First-principles data

[RPBE//r2SCAN+rVV10] fluorine-terminated bixbyite-type In2O3(111) with a F surface density of 3.4 nm⁻², ligand transfer F* + SiHCl(CH3)2 → H* + SiFCl(CH3)2, which hands H to a top In atom (originally bonded to 3 O and 3 F), 1.78 nm^2 surface supercell (remark: not checked against measurements; the reagent may bind far more strongly at the surface's O): adsorption energy of the unreacted molecule (negative = exothermic) = 0.38 eV
[r2SCAN] ZrN (zirconium(III) nitride) (#225), He trapped at a vacancy of Zr, helium with 6 N in its first coordination shell: net Bader charge of helium = -0.06 e, helium atomic volume V from Bader partitioning = 5.8 Å³
[transition-state theory on rev-vdW-DF2 with r2SCAN+rVV10's prefactor] a single Ge adatom on bare α-quartz SiO2(0001), closed by siloxane bridges (remark: the same calculation in r2SCAN+rVV10 missed its lab check on barriers): adatom hop rate per path along the easy diffusion direction at 25 °C = 7e+09 s⁻¹, adatom hop rate per path along the easy diffusion direction at 100 °C = 2.3e+10 s⁻¹, adatom hop rate per path along the easy diffusion direction at 250 °C = 9e+10 s⁻¹
[HSE06] interstitial H in the GeO2/Ge(110) interface region, depth of 4.8 Å in amorphous GeO2 from interface 2, 1 O neighbor(s) in charge state +1, 1 O neighbor(s) in charge state -1 (remark: one site in one model; the H stays a proton, with its electrons on the stack's own atoms; its depth differs with its charge; this method missed its lab check): effective correlation energy U_eff at charge state 0 = -0.85 eV
[r2SCAN] amorphous In-Ga oxide (In:Ga = 2:1), In atom (bonded to 5 O; 3.47 Å from the defect) at interstitial H (charge -1; as H on metal; nearest metals Ga at 1.6 Å, In at 2.3 Å, In at 2.9 Å, In at 3.5 Å and In at 3.6 Å) (remark: not checked against measurements; a learned potential made the glass; usually not the lowest form at this charge; includes a lasting rearrangement of the glass; without the cell's charged background, about 0.2 eV higher per unit of positive charge; with the core hole its sign may differ): initial-state In 1s core-level binding energy shift relative to the In average in the defect-free film = 0.25 eV, initial-state In 1s core-level binding energy shift relative to the same atom in the defect-free structure = 0.09 eV
[r2SCAN+rVV10] clean InAs(110) surface, neutral Ga atom on In's site, periodic surface cell, 1.57 nm²: avg. Ga-host bond length (top atomic layer) = 2.44 angstrom, ⟨d(Ga–host)⟩ for Ga in atomic layer 2 = 2.49 angstrom, ⟨d(Ga–host)⟩ for Ga in atomic layer 3 = 2.49 angstrom, mean length of the Ga atom's bonds to the host in the fourth atomic layer = 2.49 angstrom, mean distance from gallium in the sixth atomic layer to its bonded host neighbours = 2.49 angstrom
[r2SCAN] Ni3Si (trinickel silicide) (#221), added Ti atom, having replaced one Ni by kick-out, that Ni pushed off its site: net Bader charge of titanium = 1.47 e, atomic magnetic moment of titanium = 0.02 Bohr magnetons, relaxation volume ΔV_rel = 24.7 Å³, shortest Ti-Ni interatomic distance = 2.48 angstrom, shortest Ti-Si interatomic distance = 2.64 angstrom
[r2SCAN molecular dynamics] reconstructed F-terminated amorphous Al2O3, one impact of a neutral 15 eV Ar atom, projectile launched perpendicular to the surface, aimed to miss fluorine at height 0.7 Å by 1.32 Å and aluminum at depth 0.5 Å by 1.45 Å, 0 K substrate, negative depths lie above the highest host atom (remark: one trajectory, not a mean; a learned potential made the glass): kinetic energy (KE) of the substrate atoms at a simulation time of 232.2 fs = 4.48 eV
[r2SCAN] fcc Cu Σ9 (114)[1-10] symmetrical tilt grain boundary with Bi impurity, solute swapped for a Cu atom 3.2 Å from the plane of the boundary, one per 1.08 nm² of boundary area (remark: this method missed its lab check): impurity segregation energy with respect to the substitutional position in bulk Cu (negative = attractive) = -0.08 eV
[HSE06] diamond cubic Si (Fd-3m), Sn on Si's site next to Te on Si's site, charge +1, spin 1/2, about C3v symmetry, nucleus: Te with 3 Si at 2.62 to 2.63 Å and 1 Sn at 2.83 Å, part of the defect, 2.62 Å from the atom with the most spin (remark: probably depends on the cell's size; the isotropic part lacks core polarization; in a test radical the isotropic part was over 25% off the all-electron value): Fermi contact hyperfine coupling of ¹²⁵Te = -3197 MHz, anisotropic ¹²⁵Te hyperfine constant b (A∥ = a + 2b) = -17.1 MHz
[LAK on r2SCAN geometries] amorphous InGaZnO4 generated with a cooling rate of 3 K/ps, O atom (bonded to 3 In and 1 Zn; 3.77 Å from the defect) at an O vacancy with one H 4.4 Å away (charge +1; as H on metal; the missing O was bonded to 2 Ga and 1 Zn; the metals nearest to the vacant site are Ga at 1.8 Å, Ga at 2.0 Å, Zn at 2.7 Å, Zn at 2.9 Å and Zn at 3.2 Å) (remark: such values missed their lab check; a learned potential made the glass; the sign means little, as η is near 1): ¹⁷O quadrupole coupling constant (C_Q) = 2.10 MHz
[r2SCAN + T-matrix and Boltzmann transport] wurtzite gallium mononitride, B_i, q = +1, n_def = 1 × 10²⁰ cm⁻³, no scattering by free carriers (remark: this method missed its lab check on dopants that give free carriers; the defect's scattering is probably a little low): phonon thermal conductivity normal to the c-axis at 300 K = 124 W/(m K), lattice thermal conductivity along the c axis at 300 K = 119 W/(m K)
[r2SCAN+rVV10//rev-vdW-DF2] TiI adsorbed on Al-terminated γ-TiAl(110) precovered with 17.5 Al per nm², cell cross-section 1.37 nm^2 (remark: the same calculation in rev-vdW-DF2 missed its lab check on clean surfaces; the energy of spin polarization is rev-vdW-DF2's; the slab's lower magnetic state isn't used): ΔE_ads relative to the clean surface (positive = weaker adsorption) = 0.02 eV
[r2SCAN+rVV10] non-crystalline AlOF, ligand transfer F* + Ga(NMe2)3 → NMe2* + GaF(NMe2)2, which hands NMe2 to a top Al atom (originally bonded to 4 F and 2 O), 1.39 nm^2 surface supercell (remark: not checked against measurements; one site of one small amorphous model; the starting site has a lower form): adsorption energy of the unreacted molecule (negative = exothermic) = -3.47 eV, net reaction energy including product desorption, relative to the separated reactants = 0.02 eV, E(adsorbed products) − E(separated reactants) = -2.10 eV, ΔE_des of the gaseous product = 2.12 eV
[r2SCAN] a-InGaZnO (In:Ga:Zn = 3:1:1), O atom (bonded to 3 In; 3.96 Å from the defect) at interstitial H (charge -1; as H on metal; nearest metals In at 1.9 Å, In at 2.0 Å, Zn at 2.7 Å, Ga at 2.9 Å and In at 3.4 Å) (remark: such values missed their lab check; a learned potential made the glass; usually not the lowest form at this charge): ¹⁷O quadrupole coupling constant (C_Q) = 5.45 MHz, quadrupolar asymmetry parameter ηQ = 0.29
[HSE06 ΔSCF on r2SCAN+rVV10 geometries] hydrogen-passivated Si0.5Ge0.5(100)-2×1 surface (one H on each dimer atom), F atom (bonded to Si of the surface) of reacted SF4 (split into F3S (on Ge) and F (on Si)), adsorbate coverage of 0.82 per nm² (remark: not checked against measurements; one random arrangement of the alloy; other products may be lower): core-level F 1s binding-energy shift relative to F bonded to S in gaseous SF4, a mean over 4 such atoms = -3.78 eV
[r2SCAN+rVV10] polar o-phase (Pca21) HfO2 (100) film with 6 layers of metal ions and vacuum on both sides, c is the polar axis, 1×2 cell, bare, 1 Y substituting Hf plus 1 interstitial H atom(s) per 51 Å² cell, in the second cation layer (remark: not checked against measurements; includes a move of the H to the surface): doping energy with bixbyite Y2O3 and H2O as reservoirs and monoclinic HfO2 as product phase = -0.848 eV per Y, doping-induced change in the vacuum level difference (dopant-side surface minus opposite surface) = -1.57 eV
[PBE0-D3(BJ)//ωB97X-D3(BJ)] the gas-phase dissociative ionization e⁻ + Ti(OMe)4(AsH3) → Ti(OMe)3(AsH3)⁺ + OCH3 + 2 e⁻ (remark: not checked against measurements): thermodynamic energy threshold E_thr at 0 K = 9.10 eV
[rev-vdW-DF2//r2SCAN+rVV10] hydrogen-terminated diamond(100) (2×1), a single H on every dimer atom, etch step (*C)2(*CH)CH + OH(g) → (*C)2(*CH)C• + H2O(g) (OH• taking H), 1.01 nm^2 surface supercell (remark: r2SCAN+rVV10 missed its lab check on barriers; no saddle was found; semilocal DFT tends to lower or remove radicals' barriers; the barrier from the intact adsorbed state is unknown): overall barrier including desorption (largest rise from any state to a later one) = 0.35 eV
[r2SCAN] Ti on Ga's site with added H near the interface of amorphous Al2O3 on β-Ga2O3(-201), at a depth of 2.3 Å inside the β-Ga2O3, measured from interface 1 (remark: one site in one model; one charge is only metastable; its depth differs with its charge; not checked against measurements): ε(+1/0) − E_VBM(β-Ga2O3) = 3.48 eV, ε(+1/-1) − E_VBM(β-Ga2O3) = 3.49 eV, ε(0/-1) − E_VBM(β-Ga2O3) = 3.50 eV
[BEEF-vdW on rev-vdW-DF2 geometries] uncoated NiAl(110) substrate, ordered monolayer of the alkyne C6H10 (R-C≡CH → RCC* + ½ H2, R = butyl), 2-molecule cell, 3.46 molecules/nm² (remark: this kind of calculation missed its lab check; such changes were mostly too negative): WF shift vs. uncoated substrate = -1.34 eV
[HSE06] rhombohedral yttrium oxide fluoride, Bi_Y, atoms exchanged with reservoirs of the pure elements (remark: a hybrid suits this metal reservoir poorly; not checked against measurements): formation energy (EF = Eg/2) = 6.98 eV, thermodynamically stable charge state at EF = E_VBM + Eg/2 = 0.00 e, ΔEf(q = +2) with the Fermi energy at the VBM = 4.57 eV, ΔEf(q = +1) with the Fermi energy at the VBM = 5.69 eV, ΔEf(q = 0) with the Fermi energy at the VBM = 6.98 eV
[BEEF-vdW on rescaled rev-vdW-DF2 geometries] Si-terminated hexagonal MoSi2(10-11) with one Mo atom 2.4 Å below the surface replaced by Pd (remark: the same calculation in rev-vdW-DF2 missed its lab check on pure metals): reaction energy ΔE for host + Pd(s) → Pd-substituted host + Mo(s) = 0.88 eV, ΔE_seg (this site minus the equivalent site at 4.6 Å depth) = -0.65 eV
[rev-vdW-DF2] bare Co(0001), band of the symmetric Co-Mo stretch of Mo bonded to three Cl, five Co and O (mixed with the motion of the slab's own bonds; one mode per cell) at the reacting site after the step MoOCl4 → MoOCl3* + Cl*, 0.8 nm² cell (remark: not checked against measurements; the product may have lower forms; less sure, as it couples to atoms that were held): surface-normal component of the infrared intensity per cell = 0.1 km/mol